Simulation summary

Crystal	Symmetry	experiment	Theory	Computed energy band gap [eV]
hafnium germanate (HfGeO$_{4}$)	#88	-	DD-r²SCANH with spin-orbit coupling	7.23
Gd$_{12}$BiNb$_{3}$O$_{28}$	#12	-	HSE06	3.31
wurtzite-kesterite Ag$_{2}$ZnSiS$_{4}$	-	band gap 3.28 eV (monoclinic, direct)	HSE06	3.00
CaLaPt	#62	-	r2SCAN	0.00